Computed values

Within PBE0-D3(BJ), the gas-phase reaction YCp3 → YCp2 + Cp is found to have a shortest Y-C bond length to the leaving ligand in the reactant of 2.656 Å, a longest Y–C distance to the leaving group in the reactant of 2.710 Å, an overall Wiberg-Mayer bond order between the leaving ligand and the rest of the complex of 0.99, a Σq_Bader over the atoms of the leaving ligand, reactant state of -0.65 e and an electronic dissociation energy with fragments kept at their geometries in the reactant of 436 kJ/mol.